Simulation summary

Within TM, tetragonal N3Ti2Y (space group I4/mmm) (ε_biax = +1% in the (001) plane) (remark: doubtful: the average over energy may be far from the value at the Fermi level itself, and can even change the other way) is found to have a mean density of states in a window of roughly ±0.2 eV centred on E_F of 0.406 states/eV per atom.

Within GGA-PBEsol, MgZn2SeTe2 (space group P3m1) (remark: without LO-TO splitting) is found to have a top zone-centre optical mode of 310 cm⁻¹.

Within SOGGA, monoclinic Cd2Hg3S2Se2Te (space group Pm) (3 GPa) is found to have a V/N of 26 Å³/atom.

NbMoSe4 (space group R3m) (at 2 GPa) was studied in BEEF-vdW, where its mean density of states in a window of roughly ±0.4 eV centred on E_F equals 0.391 states/eV per atom.